Calculated properties

SrMo3O10 in P21/c
functional: r2SCANh
net magnetic moment μ: 0.00 μB per atom

cubic IrCuAl2 in Fm-3m
functional: r2SCAN meta-GGA
net magnetic moment μ: 0.00 μB per atom

trigonal calcium orthogermanate in P-3m1
functional: r2SCAN meta-GGA
net magnetic moment μ: 0.00 μB per atom

MgHf2 in I4/mmm
functional: r2SCAN meta-GGA
net magnetic moment μ: 0.00 μB per atom

orthorhombic Sc4SiS2 in Cmcm
functional: r2SCAN meta-GGA
net magnetic moment μ: 0.00 μB per atom

monoclinic Li4Ti5O12 in C2/c
functional: r2SCAN+U
net magnetic moment μ: 0.00 μB per atom

Ga2SnO4F2 in Pnma
functional: HSE06 hybrid DFT
net magnetic moment μ: 0.00 μB per atom

Ca2Al2O5 in Ima2
functional: r2SCAN meta-GGA
net magnetic moment μ: 0.00 μB per atom

tetragonal In11S16 in P-4m2
functional: r2SCAN meta-GGA
net magnetic moment μ: 0.00 μB per atom

tetragonal HfTiCu in P4/nmm
functional: r2SCAN meta-GGA
net magnetic moment μ: 0.00 μB per atom

hexagonal Sc3Zr2In3 in P63/mcm
functional: r2SCAN meta-GGA
net magnetic moment μ: 0.00 μB per atom

trigonal BiIn2Te3 in P-3m1
functional: r2SCAN+rVV10
net magnetic moment μ: 0.00 μB per atom